First-principles data

compound	symmetry	functional	alloy formation enthalpy from the Pmn21 parent compounds Cu2HgSiO4 and Cu2CdSiO4 [meV atom⁻¹]
Cu4CdHgSi2O8	Pm	GGA-PBEsol	-0.506